Formula & Symmetry & Case & Functional & Remark & Result \\
\hline
hexagonal Hf$_{3}$Nb$_{2}$Ga$_{3}$ & P6$_{3}$/mcm & r2SCAN-optimized geometry & r2SCAN with spin–orbit coupling & - & G/A (ballistic) across (0001) 0.252 ×10¹⁵ S/m²; G/A (ballistic) across (10$\bar{1}$0) 0.206 ×10¹⁵ S/m²; G/A (ballistic) across (11$\bar{2}$0) 0.210 ×10¹⁵ S/m²; G/A (ballistic) across (10$\bar{1}$1) 0.255 ×10¹⁵ S/m² \\
reaction Ru(Me-amd)(CO)* → Ru(CO)* + Me-amd* on Ru(10-15) & - & Me-amd: N,N'-dimethylacetamidinate & harmonic transition-state theory on r2SCAN+rVV10//rev-vdW-DF2 & the same calculation in rev-vdW-DF2 missed its lab check on barriers & log10 k$_{fwd}$ (s⁻¹) at 200 °C 7.7; log10 k$_{fwd}$ (s⁻¹) at 300 °C 8.7; log10 k$_{fwd}$ (s⁻¹) at 400 °C 9.4; lg(k$_{rev}$/s⁻¹) at 300 °C, site-normalised, unit coverages 5.5 \\
polar o-HfO$_{2}$ co-doped on the cation sublattice with La (6.25%) and Ta (6.25%) & - & (001) layer strained biaxially by 0%, random alloy modelled by a single Hf$_{28}$La$_{2}$Ta$_{2}$O$_{64}$ SQS, no domain walls, long axis as 1 and polarization direction as 3, fluorite taken as the nonpolar reference & PBEsol & not checked against measurements & elastic stiffness coefficient c11 (Voigt notation) 357 GPa; elastic stiffness coefficient c22 (Voigt notation) 384 GPa; elastic stiffness coefficient c33 (Voigt notation) 369 GPa; elastic stiffness coefficient c23 (Voigt notation) 133 GPa; elastic stiffness coefficient c13 (Voigt notation) 114 GPa; elastic stiffness coefficient c12 (Voigt notation) 145 GPa \\
a free-standing (100) film of 6 cation layers cut from polar orthorhombic (Pca21) HfO2 & - & polar axis c, 1×2 cell, bare, doped with 2 Al for Hf and 1 O vacancy per 51 Å² cell, dopants in the outermost cation layer & PBEsol on r2SCAN+rVV10 geometries & not checked against measurements; the doped film is only metastable & energy to dissolve Al from α-alumina, with the displaced host cations forming monoclinic HfO$_{2}$ -0.037 eV per Al; doping-induced change in the vacuum level difference (dopant-side surface minus opposite surface) 0.40 eV \\
amorphous indium gallium zinc oxide with an atomic ratio of In:Ga:Zn = 5:1:3 & - & O atom (bonded to 1 In and 3 Zn at 1.90 to 2.11 Å), undefected host, quenched structure no. 3 & r2SCAN & such values missed their lab check; a learned potential made the glass; the sign means little, as η is near 1 & ¹⁷O quadrupole coupling constant (C_Q) -1.88 MHz; quadrupolar asymmetry 0.96 \\
α-cristobalite SiO$_{2}$(101) surface with 4.9 single silanol groups per nm² & - & band of the torsion of OH bonded to Si (one mode per cell) at the reacting site after the step O-HfCl3* + NH3 → O-HfCl2(NH2)* + HCl (earlier: HfCl4 binds at O-H and loses Cl as HCl), lateral cell size 1.6 nm² & r2SCAN+rVV10 & such values missed their lab check in r2SCAN+rVV10; the product may have lower forms & wave number (harmonic) 889 cm⁻¹; harmonic band position after H → D exchange 645 cm⁻¹ \\
substitutional F at the O site in a-InGaZnO with In:Ga:Zn = 10:1:1 & - & former O site (4 × In, originally 2.09, 2.15, 2.26, 2.42 Å), E$_{F}$ at CB edge, vs. 1/2 F$_{2}$ and 1/2 O$_{2}$ & DD-PBE0 & a learned potential made the glass; not checked against measurements; one site in one model & ΔE$_{f}$ (charge +1) -1.11 eV; ΔE$_{f}$ (charge -1) 0.91 eV \\
polar orthorhombic (Pca21) ZrO2 with In on 6.25% of the cation sites and Nb on 6.25% of the cation sites & - & stress-free, one quasi-random Zr28In2Nb2O64 cell, uniform polarization reversal with oxygen crossing the cation planes, through Pbcm & r2SCAN & not checked against measurements & ferroelectric switching barrier 135.4 meV per formula unit; ΔE(reversed − initial), same dopant site occupancy 1.4 meV per formula unit; half of the polarisation reversal 2P_s along the c-axis 68.5 μC/cm2 \\
perovskite (CaTiO$_{3}$)_8 containing 1 Ca-site La and 1 O-site N & - & lowest-energy configuration found, zero stress, space group P1, pseudocubic axes a ≤ b ≤ c, single-domain response at 0 K and constant strain & LDA & the same calculation in r2SCAN+rVV10 missed its lab check; functionals disagree on how polar it is; the cell is polar, so this may be a frozen ferroelectric's response; r2SCAN+rVV10 overestimates undoped CaTiO3's permittivity & lowest principal static dielectric constant 119; intermediate principal static relative permittivity 168; highest principal value of the static permittivity tensor 224 \\
aqueous conversion of [Cu(C4H13N3)(H2O)]⁺ (roughly tetrahedral, singlet, ligand bound by 3 amine N) to [Cu(C4H13N3)]⁺ (T-shaped, singlet, ligand bound by 3 amine N) & - & balanced by liquid water; ligand, in any protonation state: diethylenetriamine & r2SCAN-D4/SMD//B3LYP-D4 with no outer waters & not checked against measurements & standard Gibbs free energy change at 25 °C -8.4 kJ/mol \\
a-HfO$_{2}$ (6.7 OH/nm²) & - & reaction O-H* + Hf(MeCp)2Me(OMe) → O-Hf(MeCp)2(OMe)* + CH4 (Hf(MeCp)2Me(OMe) = methoxo(methyl)bis(methylcyclopentadienyl)hafnium) at a full inhibitor layer of acetylacetone (enol) (bound by Hacac + OH* → C5H7O2* + H2O; 3.3 per nm²), less one molecule per cell,, A = 1.19 nm², P = 10 Pa & transition-state theory on HSE06-D3(BJ)//r2SCAN+rVV10 & not checked against measurements; an unconfirmed saddle; one patch of a glass that a learned potential made; with estimated vibrations & Arrhenius activation energy at 250 °C, relative to the adsorbed state 1.96 eV; log10 of the rate constant from the adsorbed state in s⁻¹ at 250 °C -8.8; log k$_{b}$ (base 10, backward reaction, s⁻¹) at 250 °C -7.5; log10 of the reactive sticking probability at 250 °C -19.7 \\
gas-phase dissociative electron attachment e⁻ + SiF(NMe2) → SiF + NMe2⁻ & - & - & B2GP-PLYP-D3(BJ)//ωB97X-D3(BJ) & not checked against measurements & thermodynamic energy threshold E$_{thr}$ at 0 K 3.71 eV \\
reaction MoCl5(g) + 13/2 Si2Cl6(g) → MoSi2(s) + 11 SiCl4(g) & - & - & rev-vdW-DF2 & this method missed its lab check, putting depositions too far uphill & reaction energy (electronic) -5.01 eV; ΔG$_{rxn}$ (200 °C, each gas at 1 bar) -6.71 eV; ΔG$_{rxn}$ (300 °C, each gas at 1 bar) -7.01 eV; ΔG$_{rxn}$ (400 °C, each gas at 1 bar) -7.30 eV \\
otherwise pristine GaAs(001)-(2×4)β2 & - & reaction PH2* → PH* + H* (decomposition of an adsorbed fragment; the group's H moves to a surface As atom that is three or more bonds from its site, and its P atom bonds to a surface Ga atom that is two bonds from its site) at a threefold atom at the trench's edge and the dimer atom that it bears (Ga-PH2 and As-H), 2.55 nm² slab cell & r2SCAN+rVV10 & not checked against measurements & ΔE$_{rxn}$ 0.81 eV \\
180° DW on (11$\bar{2}$0) in wurtzite-type AlN & - & armchair inversion domain wall, biaxial strain of -4% normal to the polar axis & r2SCAN+rVV10 & - & ⟨d(Al)⟩ in the domain interior 1.851 angstrom; mean Al bond length at the domain wall 1.840 angstrom; mean aluminum bond length at the transition state of the moving domain wall 1.835 angstrom \\
the gas-phase reaction NiO → Ni + O & - & - & ωB97M-V//PBE0-D3(BJ) & not checked against measurements; unsure, as CCSD(T) disagrees; a ground state's spin is unsure & enthalpy change for the reaction at 298 K 336.9 kJ/mol \\
4H-silicon carbide & P6$_{3}$mc & Li-for-Si substitution (Li$_{Si}$), 4H phase, k-type Si position, uncharged, 3 unpaired e⁻, defect conc. 1E20/cm3 & r2SCAN + T-matrix and Boltzmann transport & this method missed its lab check; leaves out scattering by the defect's spin or reorientation; the change in the bonds probably reaches beyond the atoms calculated & mean phonon-defect scattering rate at 2 THz (mass perturbation only) 0.039 ns⁻¹; mean phonon-defect scattering rate at 3 THz (mass perturbation only) 0.19 ns⁻¹; mean phonon-defect scattering rate at 4 THz (mass perturbation only) 0.58 ns⁻¹; mean phonon-defect scattering rate at 6 THz (mass perturbation only) 2.7 ns⁻¹; mean phonon-defect scattering rate at 8 THz (mass perturbation only) 10 ns⁻¹; mean phonon-defect scattering rate at 12 THz (mass perturbation only) 64 ns⁻¹ \\
a-InGaZnO$_{4}$ & - & O atom (neighbours Zn at 1.96 Å (which has 4 O), Ga at 2.07 Å (5 O), In at 2.28 Å (6 O), In at 2.31 Å (5 O); 2.84 Å from the defect) at an O vacancy holding two H (charge +1; as one H on metal and a hydroxyl; the missing O was bonded to 1 In and 2 Ga; nearest metals Ga at 2.0 Å, Ga at 2.2 Å, In at 2.3 Å, Zn at 2.9 Å and Zn at 3.0 Å) & LAK on r2SCAN geometries & a learned potential made the glass; it may ionize in a larger cell; this form is never the stable one in HSE06 & atomic s spin population ρ$_{s}$ in the PAW sphere 0.007 electrons; p component of the local spin magnetization in the PAW sphere 0.042 electrons \\
hexagonal lanthana & P$\bar{3}$m1 & Pb-for-La substitution (Pb$_{La}$) & DD-RSH-CAM & this method missed its lab check & highest stable defect charge state 1 e; lowest stable net charge -1 e \\
interstitial H near the Si$_{4}$O$_{5}$N$_{2}$/Si(001) interface & - & on the a-Si$_{4}$O$_{5}$N$_{2}$ side, 1.9 Å from interface 2, bonds: 1 N at charge +1, 1 Si at charge -1 & HSE06 & one site in one model; its depth differs with its charge; this method missed its lab check & E$_{t}$ − E$_{v}$ (+1/-1), Si 1.11 eV; separation of the Si conduction-band bottom from the +1/-1 charge-state transition level, E$_{CBM}$ − ε 0.02 eV; +1/-1 CTL referenced to the VBM of amorphous Si$_{4}$O$_{5}$N$_{2}$ 3.38 eV; CTL (+1/-1) depth below the a-Si$_{4}$O$_{5}$N$_{2}$ CBM 2.62 eV \\
reaction Cu(iPr-amd)* → Cu* + iPr-amd* on Al-terminated θ-CuAl2(001) precovered with 3.8 CH3 per nm² & - & 1.83 nm² cell, iPr-amd: N,N'-diisopropylacetamidinate & optB88-vdW//rev-vdW-DF2 & the same calculation in rev-vdW-DF2 missed its lab check on clean surfaces' barriers; the surface itself rearranges; the layer rearranges into a lower form than its reference; the search may have missed a lower arrangement of the layer & E$_{TS}$ − E$_{IS}$, with the adsorbed reactant as initial state 0.75 eV; E$_{TS}$ − E(gas-phase reactant) -3.98 eV; E$_{TS}$(covered) − E$_{TS}$(clean), both relative to the gas phase -0.12 eV \\
gaseous GaCl2(OiPr) & - & name: dichloro(isopropoxo)gallium & PBE0-D3(BJ)//ωB97X-D3(BJ) & not checked against measurements & vertical ionization potential 10.21 eV; vertical first electron affinity 0.21 eV; adiabatic electron affinity 1.54 eV; E(neutral) − E(anion) at the anion's equilibrium geometry 2.97 eV \\
slab of Si(110) whose top-layer atoms are each capped with one H & - & etch step (*Si)(*SiH)2SiH + H2O(g) → (*Si)(*SiH)2Si(OH) + H2(g) (H2O replacing H), periodic slab with a lateral area of 1.25 nm² & HSE06-D3(BJ)//r2SCAN+rVV10 & its k-points omit Γ, so the gap may be too wide & slab LUMO energy vs. vacuum after reaction, with any gas-phase product removed -3.12 eV \\
Co at the coincidence-site-lattice interface Cu(111)/bcc Ta(110) & - & area per solute 0.78 nm², surface cell ratio 14:10, relative rotation 10.2°, residual Ta strain 3.1% / -2.7% & PBEsol & the same calculation in r2SCAN missed its lab check; an idealized interface, with no sites tried inside the Ta; the conductor would break within itself first & change in Griffith work of interfacial separation per solute atom (Rice-Wang, negative if embrittling), solute on the tantalum fracture surface 0.19 eV \\
non-crystalline Ga-Zn oxide of metal composition Ga:Zn = 5:1 & - & Ga atom (with a share of the trapped electrons; neighbours O at 1.85, 1.88 and 1.91 Å; nearest metal Ga at 2.48 Å; 3.45 Å from the defect) at interstitial H (charge -1; as a hydroxyl; nearest metals Ga at 2.6 Å, Zn at 2.7 Å, Ga at 3.1 Å, Ga at 3.2 Å and Ga at 3.3 Å) & r2SCAN & not checked against measurements; a learned potential made the glass; metals trap two of the electrons, and in HSE06 such forms are almost never as stable as charge +1; includes a lasting rearrangement of the glass; without the cell's charged background, about 0.2 eV higher per unit of positive charge; with the core hole its sign may differ & initial-state contribution to the Ga 1s binding energy shift from the average over Ga atoms in the defect-free film -0.13 eV; initial-state chemical shift of the Ga 1s XPS binding energy from the same atom's defect-free value 0.48 eV \\
cubic yttria & Ia$\bar{3}$ & Sr-for-Y substitution (Sr$_{Y}$), lattice site of multiplicity 8 and Wyckoff letter a, bonded to 6 O, bond lengths averaging 2.28 Å & HSE06 & a lower state may be missing; the carriers may be the host's own; a charge may not be stable; the host's gap may be too narrow; not checked against measurements & (+/0) defect level above the top of the valence band 0.21 eV; donor ionization energy (+/0) 5.44 eV \\
I-atom loss on electron ionization of gaseous SiHBrI (products: SiHBr⁺ + I + 2 e⁻) & - & - & r2SCAN-D4//ωB97X-D3(BJ) & not checked against measurements & thermodynamic energy threshold E$_{thr}$ at 0 K 10.99 eV \\
fluorinated wz-ZnO(10$\bar{1}$0), 11.9 F nm⁻² & - & reaction Zn(CH3CN)* + CH3CN(g) → Zn(CH3CN)2* at a top Zn atom (originally bonded to 4 F and 1 O), lateral cell area of 1.34 nm² & RPBE//r2SCAN+rVV10 & not checked against measurements; the surface is metastable, as it has a lower form & ΔE$_{rxn}$ for the ligand-uptake step 0.22 eV \\
Si$_{2}$N$_{2}$O (amorphous, surface groups per nm²: 1.7 NH$_{2}$, 3.4 OH, 3.4 NH) & - & etch step (*O)SiF3 + HF(g) → *OH + SiF4(g) (HF breaking the last Si-O back bond; once the site has reacted with 2 HF; the site also has a dative bond to *NH2), at the Si that starts bonded to F at 1.64, F at 1.64, F at 1.67, N at 1.75 and O at 1.77 Å, whose 1.77 Å bond breaks, 1.18 nm² cell & r2SCAN+rVV10 & one patch of a glass that a learned potential made; one site of one small amorphous model; the reference surface relaxed to a lower form; the saddle covers only a later part of the step; the surface is metastable, as it has a lower form & zero-point contribution to the activation barrier measured from the adsorbed reactant -0.05 eV; zero-point correction to the barrier measured from the separated reactants 0.03 eV \\
Ca-doped BaTiO$_{3}$ perovskite (1 Ca replacing Ba per 8 f.u.) & - & stress-free, space group Cm & PBEsol & not checked against measurements; functionals give different space groups & computed band gap 2.09 eV \\
adsorbed SiBr$_{4}$ on Si-terminated Mo$_{5}$Si$_{3}$(110) & - & - & rev-vdW-DF2 & this method missed its lab check & adsorption energy E$_{ads}$ (negative = bound) -0.50 eV; E$_{f}$ [HBr(g)/SiH$_{4}$(g)/H$_{2}$(g) reference] -3.50 eV \\
uncovered (111) face of platinum & - & surface Pt atom (bonded to 9 Pt, and to Ru of the adsorbate; level with the adsorbate-free surface's top heavy atom) beside the adsorbed product of the step Ru(dmbd)(CO)3 → Ru(dmbd)(CO)2* + CO* (dmbd = 2,3-dimethylbutadiene), adsorbed at a surface density of 0.94 × 10¹⁴ per cm² & RPBE ΔSCF on r2SCAN+rVV10 geometries & its lab check passed, but had no case like this; the program warned about the relaxation's electronic state; the product may have lower forms & platinum 4f7/2 electron binding energy below the Fermi level after calibration against a single experimental peak 71.11 eV; ΔBE(Pt 4f7/2) vs. the substrate peak 0.05 eV \\